We ran transition-state theory with Eckart tunneling on ωB97M-V//ωB97X-D3(BJ) on the gas-phase reaction Hf(CH3)2Cp2 + SiH(NH2)3 → HfH(CH3)2Cp + Si(NH2)3(cyclo[CHCHCHCHCH]) (second reactant: a molecular model of a hydride on nitride; surface modeled: silicon nitride) (remark: not checked against measurements; another of the model's groups binds in the highest saddle, which may lie too low) and found that its log10 of the reaction probability per collision (100 °C, high-pressure limit) is -27.7, its log10 of the reaction probability per collision (200 °C, high-pressure limit) is -23.4, its log10 of the reaction probability per collision (300 °C, high-pressure limit) is -20.6 and its log10 of the reaction probability per collision (400 °C, high-pressure limit) is -18.6. When an O atom (bonded to 4 Zn; 3.56 Å from the defect) at interstitial H (charge -1; as a hydroxyl; nearest metals Zn at 2.2 Å, Zn at 2.4 Å, Zn at 2.5 Å, Zn at 2.5 Å and Zn at 2.6 Å) in amorphous In-Zn oxide (In:Zn = 1:3) is calculated with LAK on r²SCAN geometries (remark: such values missed their lab check; a learned potential made the glass; it may ionize in a larger cell; metals trap two of the electrons, and in HSE06 such forms are almost never as stable as charge +1), the quadrupole coupling C_Q of ¹⁷O is 3.25 MHz. When an In atom (with a share of the trapped electrons; neighbours O at 2.07, 2.16 and 2.23 Å; nearest metal Ga at 2.64 Å; 1.25 Å from the defect) at an O vacancy (charge 0; the missing O was bonded to 1 In, 1 Ga and 1 Zn; nearest metals In at 1.3 Å, Ga at 1.7 Å, Zn at 3.2 Å, In at 3.4 Å and Zn at 3.5 Å) in In-Ga-Zn oxide (amorphous, 1:2:1 metal atomic ratio) is calculated with r2SCAN (remark: a learned potential made the glass; includes a lasting rearrangement of the glass), the gain of s electrons in the atom's sphere (relative to the same atom without the defect) is 0.18. We ran rev-vdW-DF2 on the reaction Ru(cymene)(chd)* → Ru(cyclo[CH2CHCHCHCHCH])(cymene)* + H* on Ru(10-15) precovered with 5.9 O per nm² (1.69 nm² cell, chd: 1,3-cyclohexadiene, cymene: p-cymene) (remark: the barrier may be far too high, as the path may not begin at the reactant's lowest pose; the layer rearranges into a higher form than its reference, and a lower one may exist; the search may have missed a lower arrangement of the layer) and found that its C-H distance in the transition state (breaking bond) is 1.47 Å, its magnitude of the transition state's imaginary frequency (rigid slab) is 730 cm-1, its net Bader charge on the adsorbate in the transition state is 0.01 e and its zero-point correction to the forward barrier is -0.12 eV. When Si [P6$_{3}$/mmc] (hexagonal-diamond structure, in tension along [10-10], other stresses relaxed) is calculated with r2SCAN, the transverse strain (along [-12-10], at 15% tensile strain) is -2.7 %, the transverse strain (along [-12-10], at 17.5% tensile strain) is -3.1 %, the transverse strain (along [-12-10], at 20% tensile strain) is -3.9 %, the transverse strain (along [-12-10], at 22.5% tensile strain) is -4.9 %, the transverse strain (along [-12-10], at 25% tensile strain) is -5.9 % and the transverse strain (along [-12-10], at 27.5% tensile strain) is -6.9 %. When substitutional nitrogen on the phosphorus site in ordered Ga$_{0.25}$Al$_{0.75}$P [P$\bar{4}$3m] (ordered structure, atoms exchanged with the bulk elements) is calculated with rev-vdW-DF2 with HSE06 band edges (remark: not checked against measurements), the formation energy with Fermi level in mid gap is -0.08 eV and the most stable charge with Fermi level in mid gap is 0.00 e. We ran r²SCAN+rVV10 on a 3-atom Sb nanocluster on the clean (10$\bar{1}$0) face of wurtzite-type ZnO (unreacted with the surface) (remark: this method missed its lab check) and found that its energy of the heaped or upright form less the flat-lying form is 0.91 eV. When an O atom (bonded to 2 Ga and 1 Zn; 3.08 Å from the defect) at an O vacancy holding two H (charge +2; as one H on metal and a hydroxyl; the missing O was bonded to 2 Ga and 2 Zn; nearest metals Zn at 1.5 Å, Ga at 1.9 Å, Zn at 2.2 Å, Ga at 2.3 Å and Ga at 3.3 Å) in In-Ga-Zn oxide (amorphous, 1:3:2 metal atomic ratio) is calculated with r2SCAN (remark: not checked against measurements; a learned potential made the glass; without the cell's charged background, about 0.2 eV higher per unit of positive charge; with the core hole its sign may differ), the initial-state O 1s binding-energy shift (relative to its element's mean in the defect-free film) is 0.18 eV and the initial-state O 1s binding-energy shift (relative to the same atom without the defect) is -0.06 eV. We ran ωB97M-V/SMD//B3LYP-D4 on the second transition state in Ge-O bond breaking of Ge(OH)$_{3}$-OGe(OH)$_{3}$ (a GeO$_{2}$ cluster) by H$_{3}$O⁺-driven acid hydrolysis in water (4 further explicit waters, etchant at 1 mol/L, associative path; at this point: H transfer) and found that its Ge-O Wiberg bond order (bond to the leaving group) is 0.49, its intrinsic atomic orbital charge on the central Ge is 1.74 e and its intrinsic atomic orbital charge on the leaving O is -0.85 e. We ran r2SCAN on Sn-doped GaSb (F-43m, 5.5×10²⁰ cm⁻³, 3.12% of Ga sites substituted) (ordered neutral dopants, lattice constants fixed at pristine r2SCAN+rVV10 values) (remark: rough, as the carriers share unlike valleys) and found that its mean linear lattice strain if the cell were freed is 0.377 % and its linear lattice strain per dopant density is 6.87 Å³. We ran HSE06 on substitutional cobalt on the hafnium site in ordered Hf$_{0.5}$Zr$_{0.5}$O$_{2}$ [Pc] (polar orthorhombic phase, Hf and Zr in alternate (001) planes, charge 0, spin 5/2, about C1 symmetry, nucleus: O with 1 Co at 2.05 Å, 2 Zr at 2.13 to 2.25 Å and 1 Hf at 2.26 Å, 2.05 Å from the atom with the most spin) (remark: a lower, rearranged state exists) and found that its isotropic ¹⁷O hyperfine coupling a is -10.8 MHz, its axial ¹⁷O hyperfine coupling b (A∥ = a + 2b) is -4.04 MHz, its quadrupole coupling eQVzz/h of ¹⁷O is -2.04 MHz, its field-gradient asymmetry η is 0.73, its net spin on the atom (in its Voronoi cell) is 0.139 electrons and its net s spin on the atom (in its PAW sphere) is 0.007 electrons. We ran HSE06 on r²SCAN geometries on an O atom (bonded to 1 In, 2 Ga and 1 Zn; to 1 In, 1 Ga and 2 Zn without the defect; 3.83 Å from the defect) at interstitial H (charge -1; as a hydroxyl; nearest metals Zn at 2.3 Å, Zn at 2.3 Å, Zn at 2.6 Å, Zn at 2.7 Å and In at 2.8 Å) in In-Ga-Zn oxide (amorphous, 1:3:6 metal atomic ratio) (remark: such values missed their lab check; a learned potential made the glass; metals trap two of the electrons, and in HSE06 such forms are almost never as stable as charge +1) and found that its quadrupole coupling C_Q of ¹⁷O is -2.92 MHz. We ran HSE06 on r²SCAN geometries on an O atom (bonded to 2 In and 1 Zn; 3.86 Å from the defect) at two interstitial H from a split H2 (charge 0; as one H on metal and a hydroxyl; the metals nearest to either H are In at 1.8 Å, Zn at 2.3 Å, Zn at 2.4 Å, In at 2.8 Å and In at 2.8 Å) in amorphous In-Zn mixed oxide with a molar In-to-Zn ratio of 5:1 (remark: such values missed their lab check; a learned potential made the glass) and found that its quadrupole coupling C_Q of ¹⁷O is 4.95 MHz. We ran ωB97X-D3(BJ) on the gas-phase insertion MoHCp(CO)3 + SiCl2 → Mo(SiHCl2)Cp(CO)3 and found that its Mo-H distance (reacting bond in the first reactant) is 1.70 Å, its Mo-H Mayer bond order (reacting bond in the first reactant) is 0.72 and its Hirshfeld charge on the Mo in the first reactant is 0.30 e. When the gas-phase ligand exchange MoO2(acac)2 + AlCl3 → MoO2(acac)Cl + Al(acac)Cl2 (acac: acetylacetonate) is calculated with PBE0-D3(BJ)//ωB97X-D3(BJ) (remark: not checked against measurements), the reaction enthalpy at 298 K is -128.0 kJ/mol. We ran HSE06 ΔSCF on r²SCAN geometries on an O atom (of a hydroxyl; neighbours In at 2.16 Å (which has 5 O), In at 2.21 Å (6 O); H at 0.971 Å; 0.97 Å from the defect) at interstitial H (charge -1; as a hydroxyl; nearest metals In at 2.8 Å, In at 2.9 Å, Ga at 2.9 Å, In at 3.0 Å and In at 3.1 Å) in amorphous In-Ga mixed oxide with a molar In-to-Ga ratio of 2:1 (remark: a learned potential made the glass; metals trap two of the electrons, and in HSE06 such forms are almost never as stable as charge +1; includes a lasting rearrangement of the glass; without the cell's charged background, about 0.2 eV higher per unit of positive charge) and found that its core-level O 1s binding-energy shift (relative to its element's mean in the defect-free film) is 1.39 eV. We ran ωB97M-V/SMD//B3LYP-D4 on the aqueous etch step in which H2O cleaves the Ge-Ge bond of GeH(GeH$_{3}$)(OH)-GeH$_{3}$ (cluster model of Ge) with assistance from H$_{3}$PO$_{4}$ (with 3 extra water molecules treated explicitly, 1 mol L⁻¹ etchant, direct pathway involving no adduct) (remark: this method missed its lab check; in ωB97M-V/SMD it lies below a neighboring minimum, so is no barrier from that side) and found that its Gibbs energy of the second transition state relative to the separated reactants (H transfer, 25 °C) is 142.2 kJ/mol. We ran HSE06 on the argon interstitial in Cu$_{2}$O [Pn$\bar{3}$m] (at the energy minimum of the migration path) (remark: depends on the cell's size; not checked against measurements) and found that its relaxation volume (charge 0) is 25.1 Å³. When substitutional scandium on the indium site in ZB InP (charge 0, atom: P with 1 Sc at 2.55 Å and 3 In at 2.56 Å, 2.5 Å from the defect) is calculated with r²SCAN ΔSCF (remark: such values missed their lab check, which had only other elements; one k-point can split like atoms by about 0.3 eV), the core-level P 2p binding-energy shift (relative to the perfect crystal) is -0.25 eV, the initial-state part of the P 2p shift (relative to the perfect crystal) is -0.35 eV and the final-state (screening) part of the P 2p shift (relative to the perfect crystal) is 0.10 eV. When the first transition state in the aqueous cleavage of the Si-H bond of Si(SiH3)(SnH3)(OH)-H (a cluster model of SiGeSn) by HF2⁻ (3 further explicit waters, etchant at 1 mol/L, associative path; at this point: Si-F forms) is calculated with B3LYP-D4/C-PCM, the Si-H distance (bond to the leaving group) is 1.487 Å, the magnitude of the imaginary frequency is 122 cm-1, the Si-F distance (forming bond) is 2.147 Å and the angle between the forming bond and the bond to the leaving group is 80 degrees. When the elementary step Ta(CH$_{3}$)$_{3}$Cl$_{2}$* → Ta(CH$_{3}$)$_{2}$Cl$_{2}$* + CH$_{3}$* over the Si termination of TaSi$_{2}$(10$\bar{1}$2) in the presence of preadsorbed chlorine (7.9 atoms/nm²) (1.53 nm² surface supercell) is calculated with harmonic transition-state theory on r²SCAN+rVV10//rev-vdW-DF2 (remark: the same calculation in rev-vdW-DF2 missed its lab check on clean surfaces' barriers; the surface itself rearranges; the layer rearranges into a lower form than its reference; counts from the reactant's rearranged layer; the top may be too high, as its layer is in a higher form than the reactant's; may include a further rebuilding of the surface; DFT didn't follow the whole path; may be too fast, as any rise to the separated fragments isn't counted), the log10 of the forward rate constant in s⁻¹ (200 °C) is 0.1, the log10 of the forward rate constant in s⁻¹ (300 °C) is 2.0 and the log10 of the forward rate constant in s⁻¹ (400 °C) is 3.3. When the gas-phase ligand exchange Ni(dmap)2 + Si2H6 → NiH(dmap) + CH3N(CH3)CH2CH(CH3)OSiH2SiH3 (dmap: 1-dimethylamino-2-propoxide) is calculated with ωB97X-D3(BJ), the Ni-H distance (new bond in the first product) is 1.56 Å, the Ni-H Mayer bond order (new bond in the first product) is 0.95, the Hirshfeld charge on the Ni in the first product is 0.26 e, the Si-O distance (new bond in the second product) is 1.65 Å, the Si-O Mayer bond order (new bond in the second product) is 1.12 and the Hirshfeld charge on the Si at the reaction site in the second product is 0.28 e. We ran PBEsol ΔSCF on r²SCAN+rVV10 geometries on a C atom (in C2H5S; bonded to 2 H, C and S) of reacted EtSH (split into C2H5S (on C) and H (on C)) on bare diamond(100), with symmetric dimers (2×1) (coverage = 0.99/nm2) (remark: its lab check passed, but had no case like this; other products may be lower) and found that its core-level C 1s binding energy (from the vacuum level of the adsorbate-free surface, calibrated to one measured line) is 290.57 eV and its core-level C 1s binding-energy shift (relative to the substrate's own line) is -0.50 eV. We ran HSE06 on r²SCAN geometries on a Ga atom (bonded to 5 O; 2.76 Å from the defect) at an O vacancy with one H 2.7 Å away (charge -1; as H on metal; the missing O was bonded to 1 In and 2 Ga; the metals nearest to the vacant site are Ga at 0.8 Å, In at 2.3 Å, Ga at 2.8 Å, Ga at 3.2 Å and Ga at 3.5 Å) in amorphous In-Ga oxide (In:Ga = 1:2) (remark: such values missed their lab check; a learned potential made the glass; metals trap two of the electrons, and in HSE06 such forms are almost never as stable as charge +1) and found that its quadrupole coupling C_Q of ⁷¹Ga is -24.6 MHz. When the reaction Al(CH$_{3}$)$_{3}$(g) + Si$_{2}$Cl$_{6}$(g) → Al(SiCl$_{3}$)(CH$_{3}$)$_{2}$(g) + SiCl$_{3}$CH$_{3}$(g) is calculated with CCSD(T)//ωB97X-D3(BJ) (remark: not checked against measurements), the reaction enthalpy at 298 K is -36.3 kJ/mol. We ran r²SCAN+rVV10 on the reaction N2H4(g) → N2H3* + H* (dissociative adsorption; N2H3 goes to the In atom and H to the N atom) at two bonded surface atoms (bare In and bare N) on clean InN(10-10) (1.61 nm² cell) and found that its Bader charge of the reacting In atom at the transition state is 1.55 e and its Bader charge of the reacting H atom at the transition state is 0.49 e. We ran r²SCAN+rVV10 on one Pb atom on free-standing monolayer 1H-WSe2 with a vacancy of one W and three of its Se neighbours (cut from the upper face) (where it lands from above) and found that its Bader charge of Pb is 0.61 e, its Hirshfeld moment of Pb is 0.00 μB, its net spin moment is 0.0 μB and its shortest Pb-W distance is 3.04 Å. When the (111) face of palladium with one iridium atom incorporated substitutionally in its first atomic layer is calculated with BEEF-vdW on rescaled rev-vdW-DF2 geometries (remark: the same calculation in rev-vdW-DF2 missed its lab check on pure metals), the substitution energy (Ir taken from solid Ir, Pd returned to solid Pd) is 0.93 eV and the segregation energy (from the like site 4.5 Å deep, negative if this site is favored) is 0.45 eV. When substitutional N on the O site in the Mo(110)/m-HfO$_{2}$(010)/Mo(110) metal–insulator–metal stack (in m-HfO$_{2}$, 7.1 Å from the outermost atomic plane of the electrode at interface 1, coordinated by 3 Hf, 9.4×10¹³ cm⁻²) is calculated with LAK (remark: one site in one model), the charge state at the electrode's Fermi level is -1 e, the number of Bader electrons that the electrode gains from the defect is -0.25 and the Bader charge of the N atom is -1.72 e. We ran r²SCAN+rVV10//rev-vdW-DF2 on the reaction 13/5 Ti5Si3(s) + SiCl4(g) → 11/5 Ti5Si4(s) + 2 TiCl2(s) (remark: not checked against measurements) and found that its electronic reaction energy is -3.76 eV, its reaction free energy with each gas at 1 bar (200 °C) is -2.58 eV, its reaction free energy with each gas at 1 bar (300 °C) is -2.35 eV and its reaction free energy with each gas at 1 bar (400 °C) is -2.12 eV. We ran ωB97M-V/SMD//B3LYP-D4 on TS2 of the F⁻-mediated Si-Si bond cleavage in water for the silicon model cluster Si(SiH$_{3}$)(OH)$_{2}$-SiH$_{3}$ (4 further explicit waters, etchant at 1 mol/L, associative path; at this point: Si-Si breaks) and found that its Si-Si Wiberg bond order (bond to the leaving group) is 0.22, its intrinsic atomic orbital charge on the central Si is 1.49 e and its intrinsic atomic orbital charge on the leaving Si is -0.24 e. When Au$_{2}$Ca [Imma] is calculated with HSE06 (remark: not checked against measurements), the Fermi surface area summed over both spins is 20.2 Å⁻², the mean Fermi velocity is 10.5 ×10⁵ m/s and the density of states at the Fermi level is 0.276 states/(eV atom).